Calculated properties

Ga3CrO6 (P21/m) by r²SCAN+U (remark: with most of the surface rearranged) → average surface energy γ_avg of the Wulff particle 0.97 J/m², percentage area of the main crystallographic form in the equilibrium habit 51 %, Wulff shape flatness 1.81, Wulff shape elongation 1.06, particle sphericity from the Wulff construction 0.78, formation energy E_f of 5 nm NPs -2.128 eV/atom
Ba3Mg4Ag2 (I4/mcm, no. 140) by r²SCAN+rVV10 → mass per unit volume 3.97 g/cm³, atomisation energy per atom 2.22 eV/atom, D(EF) 0.905 per eV per atom
Ca12Gd5ZrTiTa5O36 (P-1, no. 2) by r2SCAN → ΔEf -3.43 eV/atom
NaRhSn (Pnma), (101) surface by r2SCAN (remark: on (101), C next to Rh, O to Na, Rh and Sn) → r2SCAN final-state (FS) energy of CO2 split into neighbouring adsorbates -1.50 eV
K2Au2TiTe4 (P4_2/mcm, no. 132), hydrogen interstitial defect by r²SCAN+rVV10, against HSE06's band edges → formation energy of H_i⁺ at the VBM 1.53 eV
LaHfTaO6 (Pna2_1, no. 33), (1 0 0) slab, against: SiC by HSE06, as a correction to r²SCAN → IP (HSE06) 7.50 eV, E_vac − EC (HSE06) 1.74 eV
Ge2Si5H2 (Aem2, no. 39) by r²SCAN+D4 → magnetic moment per atom 0.00 Bohr magnetons per atom
Ga8BiAs7 (F-43m, no. 216) by r²SCAN+rVV10 → mass per unit volume 5.70 g/cm³, E_hull (compound itself excluded from the hull) 37 meV atom⁻¹, atomisation energy per atom 3.36 eV/atom
PbSiO4 (I4_1/amd, no. 141), (1 1 2) slab by r2SCAN → E_surf 0.91 J/m²
Hf6Pd16Ga7 (Fm-3m, no. 225), (3 1 1) slab by r2SCAN → E_surf 1.67 J/m²
Sc2Zr5GeSe14 (P1) by r2SCAN → mass per unit volume 5.02 g/cm³, E_hull (compound itself excluded from the hull) 35 meV atom⁻¹, atomisation energy per atom 4.95 eV/atom
Ti3C (Immm, no. 71) by r2SCAN → magnetic moment per atom 0.00 Bohr magnetons per atom